Calculated properties

Calculations on one impact of a neutral 25 eV Ne atom on fluorinated (-111) facet of m-HfO$_2$ carrying 18.3 F per nm² (normal incidence, impact parameter 1.14 Å to F (1.0 Å above the top) and 1.30 Å to Hf (0.5 Å below the top), slab at 0 K) with r²SCAN molecular dynamics (remark: one trajectory, not a mean) yield a kinetic energy of the remaining atoms at the end of the simulation (242 fs) of 9.71 eV, a final potential energy gain after 242 fs of 11.26 eV and a total energy absorbed by the damping that represents the bulk at the final time of 242 fs of 4.35 eV.
Calculations on one impact of a neutral 25 eV Ar atom on H-terminated Si(111) (one H per surface Si atom) (along the normal, straight-in line passing 1.72 Å from H (z = +1.5 Å) and 1.72 Å from Si (z = 0), z from the top, slab at 0 K) with r²SCAN molecular dynamics (remark: one trajectory, not a mean) yield a kinetic energy of the remaining atoms at the end of the simulation (533 fs) of 4.87 eV, a final potential energy gain after 533 fs of 11.11 eV and a total energy absorbed by the damping that represents the bulk at the final time of 533 fs of 9.15 eV.
With r²SCAN molecular dynamics, we obtain for one impact of a neutral 25 eV H atom on bare (100)-oriented TiN surface (incidence along the surface normal, lateral distance 1.08 Å to an N at the top and 1.12 Å to a Ti 0.2 Å below the top, slab temperature 0 K) (remark: the total energy wasn't well conserved; the slab is thin for this impact; one trajectory, not a mean; leaves out the loss to the electrons, which may be larger) a kinetic energy of the remaining atoms at the end of the simulation (69 fs) of 15.72 eV, a final potential energy gain after 69 fs of 7.70 eV and a total energy absorbed by the damping that represents the bulk at the final time of 69 fs of 0.88 eV.